[r²SCAN+rVV10] NF3/hydroxylated m-ZrO2(-111), bridging OH density 4.5 nm⁻², non-dissociative adsorption, θ = 0.75 nm⁻² (remark: at best metastable, as a reacted form is lower in r2SCAN+rVV10): shortest N_ads–Zr_surf bond distance = 2.69 Å, largest Δr(F–N) upon adsorption = -0.016 Å